{"compound": "SOCl2 adsorbate on a hydroxylated monoclinic HfO2(-111) surface with terminal and bridging OH coverages of 2.3 and 2.3 per nm², respectively", "system": "non-dissociative adsorption, θ = 0.76 nm⁻²", "method": "rev-vdW-DF2//r²SCAN+rVV10", "remark": "not checked against measurements; partly dissociated, with a bond stretched by over 18%; at best metastable, as a reacted form is lower in r2SCAN+rVV10", "adsorption energy (negative if bound) [eV]": -1.12}